Simulation summary

We ran transition-state theory on r2SCAN+rVV10 on the reaction RuCp2 → C10H9Ru* + H* (by C-H scission, with the H going to the surface's N; RuCp2 = bis(cyclopentadienyl)ruthenium) at a full inhibitor layer of trimethoxy(propyl)silane (bound by Si(nPr)(OMe)3 → SiC5H13O2* + CH3O*; 1.7 per nm²), less one molecule per cell, on clean (100) surface of TiN (A = 1.78 nm², P = 10 Pa) (remark: not checked against measurements; with estimated vibrations) and found that its lg(A/s⁻¹) for the forward reaction of the adsorbed reactant, T = 250 °C is 12.8 and its log10(k/s⁻¹) from the adsorbed state at 250 °C is 4.0.